trigonal Al4Se3S in P3m1, no. 156, neutral vacant Al site (VAl) (site 1 of 4), 32-atom cell by PBE+D3 => calculated widest gap near the Fermi level 0.773 eV, calculated gap between filled and empty levels 0.000 eV
zinc-blende beryllium selenide in F-43m, no. 216, neutral native Se interstitial (Se_i), 54-atom cell by PBEsol+D3(BJ) => calculated widest gap near the Fermi level 2.457 eV, calculated gap between filled and empty levels 2.457 eV; vs experiment: undoped BeSe (adamantine, F-43m): band gap 4.3 eV (300 K)